Calculated properties

According to r2SCAN+SOC, the (110) surface of Hf5CN4 (space group I4/mmm) (9.0 Å film) has a workfunction of 2.2 eV.